Computed values

transition-state theory on r2SCAN+rVV10 run on bare W(110), reaction Hf(NEtMe)4 → C12H31HfN4* + H* (by C-H scission; Hf(NEtMe)4 = tetrakis(ethylmethylamido)hafnium) at a full inhibitor layer of aniline (bound by aniline → C6H6N* + ½ H2; 2.7 per nm²), less one molecule per cell,, 1.48 nm² cell, gas at 10 Pa (remark: not checked against measurements; an unconfirmed saddle; with estimated vibrations) finished: Arrhenius activation energy of the reaction from the adsorbed state at 250 °C = 0.31 eV, log10 of the first-order pre-exponential factor for reaction of the adsorbed species in s⁻¹ at 250 °C = 9.4, log10 of the rate constant from the adsorbed state in s⁻¹ at 250 °C = 6.4, lg(k_rev/s⁻¹), T = 250 °C = 2.5, log10 of the reaction probability at 250 °C = -3.3
transition-state theory on r2SCAN+rVV10 run on bare Cu(111) surface, reaction [C8H17O3P]H* + HfCl4 → [C8H17O3P]HfCl3* + HCl at a full inhibitor layer of octylphosphonic acid (bound by OctPO3H2 → PC8H18O3* + ½ H2; 5.4 per nm²), less one molecule per cell,, 1.48 nm² cell, gas at 10 Pa (remark: not checked against measurements; from a constrained structure, not a true saddle; the reference layer relaxed to a lower form; the top may be a constrained point on the way into the layer; with estimated vibrations) finished: Arrhenius activation energy of the reaction from the adsorbed state at 250 °C = 1.09 eV, log10 of the first-order pre-exponential factor for reaction of the adsorbed species in s⁻¹ at 250 °C = 12.1, log10 of the rate constant from the adsorbed state in s⁻¹ at 250 °C = 1.5, log10 of the reaction probability at 250 °C = -12.7
transition-state theory on HSE06-D3(BJ)//r2SCAN+rVV10 run on a-HfO₂ surface covered with fluorine at 6.7 atoms/nm², reaction MoOCl4 → MoOCl3* + Cl* (with one of the surface's O pulled off it and onto the Mo in the product's settled form), 1.19 nm² cell, gas at 10 Pa (remark: r2SCAN+rVV10 missed its lab check on sticking probabilities; a lower path may exist; an unconfirmed saddle; one patch of a glass that a learned potential made; the slab has a lower form; with estimated vibrations) finished: Arrhenius activation energy of the reaction from the adsorbed state at 250 °C = 0.99 eV, log10 of the rate constant from the adsorbed state in s⁻¹ at 250 °C = 3.3, lg(k_rev/s⁻¹), T = 250 °C = -2.1, log10(forward TOF / s⁻¹) at 250 °C, without the back reaction = 3.2
transition-state theory on rev-vdW-DF2//r2SCAN+rVV10 run on a-SiO₂ (4.1 OH/nm²), reaction [C7H5O2]* + MoCl5 → Cl* + [C7H5O2]MoCl4 at a full inhibitor layer of benzoic acid (bound by PhCOOH + OH* → C7H5O2* + H2O; 3.4 per nm²), 1.45 nm² cell, gas at 10 Pa (remark: not checked against measurements; one patch of a glass that a learned potential made; the slab has a lower form; with estimated vibrations) finished: Arrhenius activation energy of the reaction from the adsorbed state at 400 °C = 2.17 eV, log10 of the rate constant from the adsorbed state in s⁻¹ at 400 °C = -4.0, lg(k_rev/s⁻¹), T = 400 °C = -6.2, E_A (Arrhenius) for volatile product desorption at 400 °C = 0.79 eV, log10 of the desorption rate constant of the gaseous product in s⁻¹ at 400 °C = 12.7, log10 of the reaction probability at 400 °C = -16.8
transition-state theory on optB88-vdW//r2SCAN+rVV10 run on clean TiN(100) surface, reaction [C6H6N]* + NiCp2 → C5H5* + [C6H6N]Ni(C5H5) (NiCp2 = bis(cyclopentadienyl)nickel) at a full inhibitor layer of aniline (bound by aniline → C6H6N* + ½ H2; 4.5 per nm²), 1.78 nm² cell, gas at 10 Pa (remark: not checked against measurements; a structure isn't fully relaxed; from a constrained structure, not a true saddle; its electronic state is in doubt; with estimated vibrations) finished: Arrhenius activation energy of the reaction from the adsorbed state at 250 °C = 4.52 eV, log10 of the rate constant from the adsorbed state in s⁻¹ at 250 °C = -30.6
transition-state theory on r2SCAN+rVV10 run on bare Ru(0001), reaction HfCl4 → HfCl3* + Cl* at a full inhibitor layer of isopropanol (bound by iPrOH → C3H7O* + ½ H2; 3.8 per nm²), 1.57 nm² cell, gas at 10 Pa (remark: not checked against measurements; from a constrained structure, not a true saddle; the inhibitors move aside, over an unknown barrier; the top may be a constrained point on the way into the layer; with estimated vibrations) finished: Arrhenius activation energy of the reaction from the adsorbed state at 250 °C = 0.22 eV, log10 of the first-order pre-exponential factor for reaction of the adsorbed species in s⁻¹ at 250 °C = 12.4